First-principles data

| formula | symmetry | case | functional | result |
|---|---|---|---|---|
| hexagonal NiZrSi | P63mc | - | GGA-PBEsol | formation energy -0.93 eV per atom |
| hexagonal LaH3O3(0001) slab | P63/m | slab thickness = 5.7 Å | r²SCAN | theoretical smallest direct gap 4.719 eV |
| Ta2NbMoC3 | R3m | Zr substituting for Ta (3-fold site), 1 in 8 | GGA-PBEsol | substitution energy -0.24 eV |
| Na2TlPS4 | I-42m | (100) surface, 3.5 Å film | GGA-PBEsol | surface energy 0.30 J/m² |